Calculated properties

Si2GeC2 (Cm) by MS2 (remark: doubtful: it includes the strain energy of another functional's geometry) → formation energy from the elements 0.14 eV/atom
Sc2MoGa5 (I4mm), neutral molybdenum on the gallium site (10-fold site), 32-atom host supercell, chemical potentials taken from the elemental phases by N12 (remark: doubtful: it includes the strain energy of another functional's geometry) → E_f 0.94 eV
Mn3Fe3Co2Ni4 (P4mm) by r2SCAN (remark: doubtful: it includes the strain energy of another functional's geometry) → formation energy from the elements 0.07 eV/atom
WAlO4 (P21/c) by r2SCAN → minimum distance between any two atoms 1.888 Å
Y3ScIn4 (P4/mmm) by HSE12s → calculated VBM–CBM gap 0.00 eV
LiNbO3-type ZnTiO3 (R3c), Ca substituting for Zn, 1 in 8 by HSE06 → calculated widest band gap in the vicinity of the Fermi level 4.477 eV, calculated energy separation between the highest filled and lowest empty states 4.477 eV; vs expt.: undoped ZnTiO3 (R-3): band gap = 3.1 eV
MgCdCu2O4 (Cmmm) by SevenNet-0 (machine-learned potential) (remark: doubtful: the cell and its end members may not have kept one structure) → MgCd3O4–MgCu3O4 mixing energy (Cmmm endmembers as reference) 41.96 meV/atom
BaPtZn (P63/mmc), lanthanum substituting for barium, 1 of 8 replaced by PET-OMat-S (machine-learned potential) → substitution energy E_sub -0.47 eV